Computed values

When Y2Sc2Ge2O in I4/mmm, no. 139 is calculated with r2SCAN meta-GGA, the imaginary part of the interband dielectric function at 3 eV is 9.3 and the imaginary part of the interband dielectric function at 5 eV is 7.6.
When Ca3ZnIn12 in P4/mmm, no. 123 is calculated with r2SCAN meta-GGA, the imaginary part of the interband dielectric function at 0.5 eV is 126, the imaginary part of the interband dielectric function at 0.75 eV is 114, the imaginary part of the interband dielectric function at 1 eV is 78, the imaginary part of the interband dielectric function at 1.25 eV is 49, the imaginary part of the interband dielectric function at 1.5 eV is 33 and the imaginary part of the interband dielectric function at 2 eV is 15.
We ran r2SCAN meta-GGA on Tb2RuGe2 in C2/m, no. 12 and found that its imaginary part of the interband dielectric function at 3 eV is 13 and its imaginary part of the interband dielectric function at 5 eV is 9.8.
We ran r2SCAN meta-GGA on MoPd2Au in R-3m and found that its imaginary part of the interband dielectric function at 3 eV is 18 and its imaginary part of the interband dielectric function at 5 eV is 7.7.
We ran r2SCAN meta-GGA on K2TaTe3O12 in R-3m and found that its imaginary part of the interband dielectric function at 0.5 eV is 0.00, its imaginary part of the interband dielectric function at 0.75 eV is 0.36, its imaginary part of the interband dielectric function at 1 eV is 1.8, its imaginary part of the interband dielectric function at 1.25 eV is 3.1, its imaginary part of the interband dielectric function at 1.5 eV is 1.7 and its imaginary part of the interband dielectric function at 2 eV is 0.60.
We ran r2SCAN meta-GGA on ScMoN2 in R-3m, no. 166 and found that its imaginary part of the interband dielectric function at 0.5 eV is 11, its imaginary part of the interband dielectric function at 0.75 eV is 21, its imaginary part of the interband dielectric function at 1 eV is 39, its imaginary part of the interband dielectric function at 1.25 eV is 32, its imaginary part of the interband dielectric function at 1.5 eV is 20 and its imaginary part of the interband dielectric function at 2 eV is 11.
When ScFe6Ge6 in P6/mmm, no. 191 is calculated with r2SCAN meta-GGA, the imaginary part of the interband dielectric function at 0.5 eV is 54, the imaginary part of the interband dielectric function at 0.75 eV is 43, the imaginary part of the interband dielectric function at 1 eV is 37, the imaginary part of the interband dielectric function at 1.25 eV is 29, the imaginary part of the interband dielectric function at 1.5 eV is 26 and the imaginary part of the interband dielectric function at 2 eV is 24.
When Nb4InGaB2 in P-6m2, no. 187 is calculated with r2SCAN meta-GGA, the imaginary part of the interband dielectric function at 3 eV is 20 and the imaginary part of the interband dielectric function at 5 eV is 13.
We ran r2SCAN meta-GGA on ScCoCuSi2 in I-4m2 and found that its imaginary part of the interband dielectric function at 0.5 eV is 37, its imaginary part of the interband dielectric function at 0.75 eV is 39, its imaginary part of the interband dielectric function at 1 eV is 28, its imaginary part of the interband dielectric function at 1.25 eV is 23, its imaginary part of the interband dielectric function at 1.5 eV is 19 and its imaginary part of the interband dielectric function at 2 eV is 16.
We ran r²SCAN+rVV10 on BiSn4Te5 in I4/m and found that its imaginary part of the interband dielectric function at 3 eV is 12 and its imaginary part of the interband dielectric function at 5 eV is 1.8.
When Ba2Au3Zn4In in P-4m2 is calculated with r2SCAN meta-GGA, the imaginary part of the interband dielectric function at 0.5 eV is 76, the imaginary part of the interband dielectric function at 0.75 eV is 45, the imaginary part of the interband dielectric function at 1 eV is 36, the imaginary part of the interband dielectric function at 1.25 eV is 32, the imaginary part of the interband dielectric function at 1.5 eV is 27 and the imaginary part of the interband dielectric function at 2 eV is 16.
We ran r2SCAN meta-GGA on Y3Pd5 in Cmcm and found that its imaginary part of the interband dielectric function at 3 eV is 12 and its imaginary part of the interband dielectric function at 5 eV is 7.7.
We ran r2SCAN meta-GGA on Y3Pd20P6 in Fm-3m and found that its imaginary part of the interband dielectric function at 0.5 eV is 44, its imaginary part of the interband dielectric function at 0.75 eV is 47, its imaginary part of the interband dielectric function at 1 eV is 41, its imaginary part of the interband dielectric function at 1.25 eV is 26, its imaginary part of the interband dielectric function at 1.5 eV is 23 and its imaginary part of the interband dielectric function at 2 eV is 14.
When YAgGa in P-62m, no. 189 is calculated with r2SCAN meta-GGA, the imaginary part of the interband dielectric function at 3 eV is 12 and the imaginary part of the interband dielectric function at 5 eV is 7.6.
When Ni5Al3 in Pbam, no. 55 is calculated with r2SCAN meta-GGA, the imaginary part of the interband dielectric function at 0.5 eV is 67, the imaginary part of the interband dielectric function at 0.75 eV is 72, the imaginary part of the interband dielectric function at 1 eV is 49, the imaginary part of the interband dielectric function at 1.25 eV is 39, the imaginary part of the interband dielectric function at 1.5 eV is 26 and the imaginary part of the interband dielectric function at 2 eV is 18.
When CaAgZn in Imm2 is calculated with r2SCAN meta-GGA, the imaginary part of the interband dielectric function at 0.5 eV is 63, the imaginary part of the interband dielectric function at 0.75 eV is 44, the imaginary part of the interband dielectric function at 1 eV is 29, the imaginary part of the interband dielectric function at 1.25 eV is 23, the imaginary part of the interband dielectric function at 1.5 eV is 23 and the imaginary part of the interband dielectric function at 2 eV is 14.